DFT results

We ran r2SCAN on Zn2PdSc3 in No. 164 and found that its imaginary part of the interband dielectric function at 0.5 eV is 65, its imaginary part of the interband dielectric function at 0.75 eV is 27, its imaginary part of the interband dielectric function at 1 eV is 14, its imaginary part of the interband dielectric function at 1.25 eV is 10, its imaginary part of the interband dielectric function at 1.5 eV is 13 and its imaginary part of the interband dielectric function at 2 eV is 11.
We ran r2SCAN on SrCaSn6 in R-3m and found that its imaginary part of the interband dielectric function at 3 eV is 10 and its imaginary part of the interband dielectric function at 5 eV is 5.3.